Calculated properties

Within DFT-HSE06, Rb2CuP [Cmcm] is found to have a formation energy of -0.3 eV/atom.